| crystal | space group | theory | energy of formation [eV per atom] |
|---|---|---|---|
| NiZn2Al6 | P-62m | r²SCAN+rVV10 | -0.13 |